Calculated properties

According to HSEsol, tetragonal AsLa2O8P (I-4) has a calculated minimum vertical band gap of 6.465 eV.

According to PBEsol, cubic InS (Fm-3m) (pressure: 1.5 GPa) has a compression modulus of 75 GPa.

According to PBEsol, orthorhombic Ca2NiZn2 (Immm) has an E_form of -0.21 eV/atom.

According to PBEsol, hexagonal GaMnO3 (P63/mmc) has a DOS within ~0.2 eV of EF of 0.252 states/eV per atom, a spin polarization around the Fermi energy of 100 % and a largest on-site spin moment of 3.763 μ_B.

According to r2SCAN, monoclinic CrO12W3 (Cm) (pressure: 10 GPa) has a mean atomic volume of 13.0 Å3/atom.

At the LDA level, cubic CTe2 (Pa-3) shows a calculated minimum vertical band gap of 0.947 eV.

According to HSE06, monoclinic In2O7Si2 (P21/m) (-0.75% [100] uniaxial strain) has a calculated minimum vertical band gap of 4.391 eV.

At the HSE06 level, trigonal Mo4Ti5 (P-3m1) (-2.4% biaxial strain parallel to (10-10)) shows a DOS within ~0.2 eV of EF of 0.739 states/eV per atom, a strain energy per atom of 15.84 meV atom⁻¹ and an average in-plane normal stress (+ tensile, − compressive) of -6.686 GPa.

At the HSE06 level, trigonal F6Fr2Hf (P-3m1) shows a calculated minimum vertical band gap of 8.877 eV.

At the r2SCAN level, monoclinic ordered PbS0.25Se0.5Te0.25 (C2/m) (-1.5% biaxial strain parallel to (001)) shows a hole effective mass (harmonic mean over directions) of 0.134 m₀, a strain energy per atom of 4.193 meV atom⁻¹ and an average in-plane normal stress (+ tensile, − compressive) of -1.487 GPa.

According to vdW-DF2, trigonal Hf2Se4Te2Zr (P-3m1) has an E_form of -1.17 eV/atom.

According to r2SCAN, hexagonal Ni3W4 (P6/mmm) has a mean atomic volume of 13.4 Å3/atom.